{"compound": "LiPd2Sn2", "space_group": "P-3m1, No. 164", "method": "DFT-r2SCAN", "mean Bader charge on lithium atoms [e]": 0.87, "mean Bader charge on palladium atoms [e]": -0.84, "mean Bader charge on tin atoms [e]": 0.41}
{"compound": "HgGaPaBr6", "space_group": "P-31c", "method": "r2SCAN+rVV10", "mean Bader charge on mercury atoms [e]": 0.07, "mean Bader charge on gallium atoms [e]": 0.72, "mean Bader charge on protactinium atoms [e]": 2.39, "mean Bader charge on bromine atoms [e]": -0.53}
{"compound": "CaFeCuC", "space_group": "P4/nmm, No. 129", "method": "DFT-r2SCAN", "mean Bader charge on calcium atoms [e]": 1.35, "mean Bader charge on iron atoms [e]": 0.57, "mean Bader charge on copper atoms [e]": -0.56, "mean Bader charge on carbon atoms [e]": -1.37}
{"compound": "Ba4MgGa3", "space_group": "Pmm2, No. 25", "method": "DFT-r2SCAN", "mean Bader charge on barium atoms [e]": 1.02, "mean Bader charge on magnesium atoms [e]": 0.36, "mean Bader charge on gallium atoms [e]": -1.49}
{"compound": "TlH2AsO4", "space_group": "Fdd2, No. 43", "method": "DFT-r2SCAN", "mean Bader charge on thallium atoms [e]": 0.86, "mean Bader charge on hydrogen atoms [e]": 0.66, "mean Bader charge on arsenic atoms [e]": 2.80, "mean Bader charge on oxygen atoms [e]": -1.24}
{"compound": "C12H15ClN2OS", "space_group": "P-1, No. 2", "method": "r2SCAN+rVV10", "mean Bader charge on carbon atoms [e]": 0.20, "mean Bader charge on hydrogen atoms [e]": 0.09, "mean Bader charge on oxygen atoms [e]": -1.20, "mean Bader charge on nitrogen atoms [e]": -1.18, "mean Bader charge on sulfur atoms [e]": 0.10, "mean Bader charge on chlorine atoms [e]": -0.26}
{"compound": "C5H3N3", "space_group": "P212121", "method": "r2SCAN+rVV10", "mean Bader charge on carbon atoms [e]": 0.68, "mean Bader charge on hydrogen atoms [e]": 0.11, "mean Bader charge on nitrogen atoms [e]": -1.25}
{"compound": "Sr2RhPt3Bi4", "space_group": "P-4m2, No. 115", "method": "r2SCAN+rVV10", "mean Bader charge on strontium atoms [e]": 1.45, "mean Bader charge on rhodium atoms [e]": -0.64, "mean Bader charge on platinum atoms [e]": -1.09, "mean Bader charge on bismuth atoms [e]": 0.25}
{"compound": "LaCuP2", "space_group": "Fmm2, No. 42", "method": "DFT-r2SCAN", "mean Bader charge on lanthanum atoms [e]": 1.62, "mean Bader charge on copper atoms [e]": 0.20, "mean Bader charge on phosphorus atoms [e]": -0.91}
{"compound": "SrNi2Ga5", "space_group": "Immm, No. 71", "method": "DFT-r2SCAN", "mean Bader charge on strontium atoms [e]": 1.37, "mean Bader charge on nickel atoms [e]": -0.69, "mean Bader charge on gallium atoms [e]": 0.00}
{"compound": "Sc2Co3Al", "space_group": "R-3m, No. 166", "method": "DFT-r2SCAN", "mean Bader charge on scandium atoms [e]": 1.46, "mean Bader charge on cobalt atoms [e]": -1.24, "mean Bader charge on aluminum atoms [e]": 0.80}
{"compound": "HfIrPt", "space_group": "Cmcm, No. 63", "method": "DFT-r2SCAN", "mean Bader charge on hafnium atoms [e]": 1.95, "mean Bader charge on iridium atoms [e]": -0.75, "mean Bader charge on platinum atoms [e]": -1.21}
{"compound": "YPSe3S", "space_group": "P-1, No. 2", "method": "r2SCAN+rVV10", "mean Bader charge on yttrium atoms [e]": 1.98, "mean Bader charge on phosphorus atoms [e]": 0.73, "mean Bader charge on selenium atoms [e]": -0.60, "mean Bader charge on sulfur atoms [e]": -0.91}
{"compound": "V5Si3B", "space_group": "P63/mcm, No. 193", "method": "DFT-r2SCAN", "mean Bader charge on vanadium atoms [e]": 0.94, "mean Bader charge on silicon atoms [e]": -1.16, "mean Bader charge on boron atoms [e]": -1.21}
{"compound": "Ti5ZnBi2", "space_group": "I4/mcm, No. 140", "method": "DFT-r2SCAN", "mean Bader charge on titanium atoms [e]": 0.92, "mean Bader charge on zinc atoms [e]": -1.37, "mean Bader charge on bismuth atoms [e]": -1.61}
{"compound": "rhombohedral Cr2S3", "method": "DFT-r2SCAN", "mean Bader charge on chromium atoms [e]": 1.41, "mean Bader charge on sulfur atoms [e]": -0.94}
{"compound": "Tl2IBr", "space_group": "P4/mmm, No. 123", "method": "r2SCAN+rVV10", "mean Bader charge on thallium atoms [e]": 0.63, "mean Bader charge on iodine atoms [e]": -0.57, "mean Bader charge on bromine atoms [e]": -0.69}
{"compound": "Ti4TaZn5", "space_group": "P4/mmm, No. 123", "method": "DFT-r2SCAN", "mean Bader charge on titanium atoms [e]": 1.02, "mean Bader charge on tantalum atoms [e]": 0.53, "mean Bader charge on zinc atoms [e]": -0.92}
{"compound": "La2Zn5Al", "space_group": "Cmcm, No. 63", "method": "DFT-r2SCAN", "mean Bader charge on lanthanum atoms [e]": 1.39, "mean Bader charge on zinc atoms [e]": -0.55, "mean Bader charge on aluminum atoms [e]": -0.01}
{"compound": "full-Heusler ScPd2Pb", "method": "DFT-r2SCAN", "mean Bader charge on scandium atoms [e]": 1.62, "mean Bader charge on palladium atoms [e]": -0.82, "mean Bader charge on lead atoms [e]": 0.01}
{"compound": "CaLa2SiN", "space_group": "P4/mmm, No. 123", "method": "DFT-r2SCAN", "mean Bader charge on calcium atoms [e]": 1.32, "mean Bader charge on lanthanum atoms [e]": 1.38, "mean Bader charge on silicon atoms [e]": -2.20, "mean Bader charge on nitrogen atoms [e]": -1.89}
{"compound": "NiSi3P4", "space_group": "I-42m, No. 121", "method": "DFT-r2SCAN", "mean Bader charge on nickel atoms [e]": 0.03, "mean Bader charge on silicon atoms [e]": 1.99, "mean Bader charge on phosphorus atoms [e]": -1.50}
{"compound": "TiMnNiGa", "space_group": "F-43m, No. 216", "method": "DFT-r2SCAN", "mean Bader charge on titanium atoms [e]": 1.24, "mean Bader charge on manganese atoms [e]": -0.08, "mean Bader charge on nickel atoms [e]": -0.80, "mean Bader charge on gallium atoms [e]": -0.36}
{"compound": "Ca4ScS5", "space_group": "I4/mmm, No. 139", "method": "DFT-r2SCAN", "mean Bader charge on calcium atoms [e]": 1.49, "mean Bader charge on scandium atoms [e]": 1.71, "mean Bader charge on sulfur atoms [e]": -1.53}